Simulation summary

Within r²SCAN, AgCuInGaTe4 (I-4) is found to have a shear modulus of 20 GPa and a Young's modulus of 52 GPa.
Within r²SCAN, Bi2MgSnO6 (R3) is found to have a shear modulus of 44 GPa and a Young's modulus of 114 GPa.
CaSn5O11 (Cmcm) was studied in r²SCAN, where its shear modulus equals 59 GPa and its Young's modulus equals 158 GPa.
Within r²SCAN, SrZr4(AsO4)6 (R-3) is found to have a shear modulus of 36 GPa and a Young's modulus of 87 GPa.
CaZn10Al2 (Fmmm) was studied in r²SCAN, where its shear modulus equals 54 GPa and its Young's modulus equals 133 GPa.
MgCd7Te8 (F-43m) was studied in r2SCAN+rVV10, where its shear modulus equals 13 GPa and its Young's modulus equals 37 GPa.
Within r2SCAN+rVV10, TiVSnC (P63mc) is found to have a shear modulus of 93 GPa and a Young's modulus of 231 GPa.
Ag2MgSiTe4 (I-4) was studied in r²SCAN, where its shear modulus equals 14 GPa and its Young's modulus equals 38 GPa.
Within r2SCAN+rVV10, Ba6Rh2Ag (P-31m) is found to have a shear modulus of 8 GPa and a Young's modulus of 20 GPa.
Th2NiC2 (I4/mmm) was studied in r²SCAN, where its shear modulus equals 55 GPa and its Young's modulus equals 145 GPa.
Within r²SCAN, Ga2GeO4 (Ama2) is found to have a shear modulus of 27 GPa and a Young's modulus of 69 GPa.
Within r²SCAN, MgPd2Sn2 (P-3m1) is found to have a shear modulus of 44 GPa and a Young's modulus of 114 GPa.
PdGe2 (Pnnm) was studied in r²SCAN, where its shear modulus equals 47 GPa and its Young's modulus equals 125 GPa.
Within r²SCAN, RuSbO4 (I41md) is found to have a shear modulus of 102 GPa and a Young's modulus of 266 GPa.
Within r²SCAN, PrRh5P2 (Immm) is found to have a shear modulus of 70 GPa and a Young's modulus of 188 GPa.
Within r²SCAN, KSrNb2O6 (P4/mmm) is found to have a shear modulus of 111 GPa and a Young's modulus of 279 GPa.